Computed values

At the B2GP-PLYP-D3(BJ)//ωB97X-D3(BJ) level, dissociative electron capture by gaseous CuF₂ to give CuF + F⁻ (remark: not checked against measurements) shows a thermochemical threshold energy at 0 K of -0.06 eV.
At the B2GP-PLYP-D3(BJ)//ωB97X-D3(BJ) level, the gas-phase dissociative electron attachment e⁻ + Y(MeCp) → Y + MeCp⁻ (remark: not checked against measurements; a ground state's spin is unsure; an atom's spin-orbit lowering may be too small) shows a thermochemical threshold energy at 0 K of 2.50 eV.
According to PBE0-D3(BJ)//ωB97X-D3(BJ), the gas-phase ion-pair formation e⁻ + Ga(acac) → Ga⁺ + acac⁻ + e⁻ (acac: acetylacetonato) (remark: not checked against measurements) has a thermochemical threshold energy at 0 K of 7.60 eV.
According to PBE0-D3(BJ)//ωB97X-D3(BJ), dissociative electron ionisation of an isolated OsOF molecule into OsO⁺, atomic fluorine and 2 outgoing electrons (remark: not checked against measurements; a ground state's spin is unsure) has a thermochemical threshold energy at 0 K of 14.00 eV.
According to B2GP-PLYP-D3(BJ)//ωB97X-D3(BJ), electron-impact ion-pair formation from gas-phase La(NH₂) giving La⁺ + NH₂⁻ (remark: not checked against measurements; an atom's spin-orbit lowering may be too small) has a thermochemical threshold energy at 0 K of 9.04 eV.
According to ωB97M-V//ωB97X-D3(BJ), the gas-phase dissociative electron attachment e⁻ + Si(iBu)F3 → SiF3⁻ + iBu (remark: not checked against measurements) has a thermochemical threshold energy at 0 K of 1.75 eV.
At the ωB97M-V//ωB97X-D3(BJ) level, the gas-phase dissociative electron attachment e⁻ + Ru(EtCp)Me(CO) → RuMe(CO)⁻ + EtCp (remark: not checked against measurements; a ground state's spin is unsure) shows a thermochemical threshold energy at 0 K of 2.70 eV.
At the PBE0-D3(BJ)//ωB97X-D3(BJ) level, the gas-phase dissociative ionization e⁻ + MoCl5(NHMe2) → MoCl4(NHMe2)⁺ + Cl + 2 e⁻ (remark: not checked against measurements) shows a thermochemical threshold energy at 0 K of 9.91 eV.
At the r2SCAN-D4//ωB97X-D3(BJ) level, Cl⁺ fragment ion production via e⁻ + TeCl(NH₂) → Te(NH₂) + Cl⁺ + 2e⁻ in the gas phase (remark: not checked against measurements) shows a thermochemical threshold energy at 0 K of 15.81 eV.
At the CCSD(T)//ωB97X-D3(BJ) level, the Br⁻ + AlI₂⁺ ion-pair channel of gas-phase AlBrI₂ under electron impact (remark: not checked against measurements) shows a thermochemical threshold energy at 0 K of 8.01 eV.
According to r2SCAN-D4//ωB97X-D3(BJ), dissociative electron capture by gaseous HfF(OH)₃ to give Hf(OH)₃ + F⁻ (remark: not checked against measurements) has a thermochemical threshold energy at 0 K of 3.60 eV.
According to ωB97M-V//ωB97X-D3(BJ), the gas-phase dissociative electron attachment e⁻ + Si(tBu)Cl3 → Si(tBu)Cl2⁻ + Cl (remark: not checked against measurements) has a thermochemical threshold energy at 0 K of 2.54 eV.
According to PBE0-D3(BJ)//ωB97X-D3(BJ), gas-phase SiCl₂⁺ production via e⁻ + SiCl₂(AsH₃) → SiCl₂⁺ + AsH₃ + 2e⁻ (remark: not checked against measurements) has a thermochemical threshold energy at 0 K of 9.79 eV.
According to PBE0-D3(BJ)//ωB97X-D3(BJ), the gas-phase ion-pair formation e⁻ + MoO2Cl(NEtMe) → MoO2Cl⁻ + NEtMe⁺ (rearranged) + e⁻ (remark: not checked against measurements; a ground state's spin is unsure) has a thermochemical threshold energy at 0 K of 6.41 eV.
At the ωB97M-V//ωB97X-D3(BJ) level, the gas-phase dissociative ionization e⁻ + PGMEA → CH3CHOC(O)CH3⁺ + CH2OMe + 2 e⁻ (parent molecule: 1-methoxy-2-propyl acetate) shows a thermochemical threshold energy at 0 K of 10.14 eV.
According to PBE0-D3(BJ)//ωB97X-D3(BJ), the gas-phase dissociative electron attachment e⁻ + GeHMe → GeMe⁻ + H (remark: not checked against measurements) has a thermochemical threshold energy at 0 K of 1.94 eV.